| crystal | space group | case | observed | functional | remark | result |
|---|---|---|---|---|---|---|
| Y₂PaPO₄ | R3̄m, No. 166 | - | - | r2SCAN | - | volumetric mass density 6.77 g/cm³; energy above the convex hull of competing phases 38 meV atom⁻¹; cohesive energy Ec 7.10 eV atom⁻¹ |
| BiHgZnO₃ | P2/m, No. 10 | - | - | r2SCAN+rVV10 | - | formation enthalpy -1.15 eV atom⁻¹ |
| threefold-coordinated oxygen vacancy adjacent to Al in HfO₂ at Δμ(O) = −1.5 eV | - | - | - | Our DFT code (r2SCAN, Freysoldt) | - | relaxation energy for the first trapped electron 1.06 eV; correlation energy U of the defect center 0.484 eV; binding energy 1.21 eV |
| SrTaN₂ | R3̄m, No. 166 | - | - | PBE | - | magnetic moment per atom 0.00 μB/atom |
| AuCu3-type YIn3 | Pm-3m | - | - | r2SCAN+rVV10 | - | formation enthalpy -0.55 eV atom⁻¹ |
| Ni2Ge | Pnma | (201) surface, no spin | - | r2SCAN | - | γ_surf 1.60 J/m2 |
| Si: the Si(001) surface with 1 B, 2 P and 1 H added, structure 590a42 | - | - | - | Our DFT code (PBEsol) | - | ΔE vs. initial structure -1.94 eV |
| TiN: the TiN(001) surface with 2 Cl and 1 H added, and 1 Ti removed, structure 287b42 | - | - | - | Our DFT code (PBEsol) | - | ΔE vs. initial structure -1.84 eV |
| LuCCl | C2/m | compare: mixture | - | PBEsol | - | PBEsol equilibrium volume 19.11 Å3/atom; energy of formation ΔEf (GGA-PBEsol) -1.248 eV atom⁻¹ |
| Rh₂SnGe | P2₁/c, No. 14 | (100) slab | - | RPBE | - | RPBE adsorption energy of H -0.16 eV; RPBE adsorption energy of CH₃ 0.61 eV; RPBE adsorption energy difference ΔE_H − ΔE_CH₃ -0.78 eV |
| ZnSc₂Ga₂O₇ | P6₃mc, No. 186 | - | - | r2SCAN | - | magnetic moment per atom 0.00 μB/atom |
| 20 µm of 3C-GaN, doped to 2e15 cm⁻³ | - | - | - | Golden-rule ionisation rates on PBE orbitals with energies corrected to HSE06 | - | hole impact-ionization threshold Eth 4.15 eV |
| Ni₂IrZn₂ | C2/m, No. 12 | (112) slab | - | r2SCAN | - | r²SCAN adsorption energy E_ads of molecularly adsorbed CH₄ -0.06 eV |
| LaRhGe | Pnma, No. 62 | - | - | r2SCAN | - | formation enthalpy -0.96 eV atom⁻¹ |
| Ag₃SBr | R3, No. 146 | - | - | r2SCAN | - | average volume per atom 22.4 Å3/atom |
| delafossite CuGaO2 | R-3m | interstitial H | - | the study of a defect (r2SCAN, against HSE06's band edges) | - | ΔHf of the defect at EF = E_VBM + Eg/2 in its most favorable growth limit 1.72 eV |
| γ-TiAl | P4/mmm | - | TiAl (L1_0, P4/mmm): density = 3.89 g/cm³, cohesive energy = 4.51 eV per atom | r2SCAN | - | volumetric mass density 3.87 g/cm³; energy above the convex hull of competing phases -21 meV atom⁻¹; cohesive energy Ec 4.58 eV atom⁻¹; DOS at EF 0.78 per eV per atom |
| LuSbO₄ | Cmmm, No. 65 | - | - | r2SCAN+rVV10 | - | volumetric mass density 7.85 g/cm³; energy above the convex hull of competing phases 72 meV atom⁻¹; cohesive energy Ec 5.73 eV atom⁻¹ |
| CsRbH₂ | Fm3̄m, No. 225 | - | - | PBEsol | - | fixed-lattice dE_g/dT near 300 K 0.221 meV/K; electronic dielectric constant calculated with PBEsol 3.6; static dielectric permittivity εs from the PBEsol functional 14.3; mean energy of the infrared-active phonon modes at the PBEsol level 81 meV |
| crystal of BAs with beryllium doping of 10^19.2 per cm³, thermally annealed at 575 °C following 825 °C growth at anion share 1 under hydrogen at 10^−3.5 bar | - | - | - | VASP (PBEsol with hybrid band edges) | an upper limit | decimal logarithm of the compensation charge density in cm⁻³ 12 |
| LuOsSi | Pnma, No. 62 | - | - | r2SCAN | - | volumetric mass density 12.72 g/cm³; energy above the convex hull of competing phases 2 meV atom⁻¹; cohesive energy Ec 6.44 eV atom⁻¹; DOS at EF 0.82 per eV per atom |
| CF₂I₂ as modeled | - | - | - | VASP (PBE-MBD) | - | magnitude of the lattice energy 45.5 kJ mol⁻¹; volume occupied by one mole 81.6 cm³/mol |
| Zn-doped Al₈Ga₂₈N₃₆ | - | - | - | VASP (PBE+U) | - | log10 of the hole-capture rate coefficient -4.84 cm³/s; PL emission energy 2.71 eV; radiative electron capture rate constant 0.611 10⁻¹³ cm³/s |
| Ba₅LaBi₃ | Fmmm, No. 69 | (001) slab | - | PBE | - | workfunction 1.77 eV |